Computed values

[rev-vdW-DF2] PdCu3Ga3 in P63/m: calculated band-gap energy = 0.00 eV
[DFT (r2SCAN)] YC(010) surface in C2/m, 8.7 Å thick film: calculated band-gap energy = 0.00 eV
[DFT (LDA)] Ti2Ni3Cu(11-20) surface in P-3m1, 8.3 Å thick film: calculated band-gap energy = 0.00 eV
[hybrid DFT (HSE06)] Sc4SiSe3 in I4/mmm, (100) surface, 5.4 Å film: calculated band-gap energy = 0.00 eV
[r2SCAN+rVV10] NiAl6(10-11) surface in R-3, 13.8 Å thick film: calculated band-gap energy = 0.00 eV
[HSEsol] V2W(10-10) surface in P-3m1, 14.7 Å thick film: calculated band-gap energy = 0.00 eV
[hybrid DFT (HSE06)] Y4Cu3AgSe8 in P3m1: calculated band-gap energy = 2.23 eV
[HSE12+SOC] RbAlS2 in Ama2, (110) surface, 5.2 Å film: calculated band-gap energy = 3.91 eV
[hybrid DFT (HSE06)] ZnSnF6(10-10) surface in R-3, 6.0 Å thick film: calculated band-gap energy = 4.66 eV
[hybrid DFT (HSE06)] WHg2TlF6(001) surface in Immm, 9.7 Å thick film: calculated band-gap energy = 0.00 eV
[sX-LDA] Rb2HOCl(010) surface in P2_1/m, 8.8 Å thick film: calculated band-gap energy = 4.44 eV
[HISS+SOC] Y2OBr2 in C2/m, atomically thin sheet, 1 ML: calculated band-gap energy = 0.54 eV